Calculated properties

[r2SCAN] Al2CuCa (#63): electrons per atom (filled shells, Cu 3d) = 9.7, band centre from the Fermi level (filled shells, Cu 3d) = -3.87 eV, electrons per atom (filled shells, Al 3p) = 2.7, band centre from the Fermi level (filled shells, Al 3p) = -2.77 eV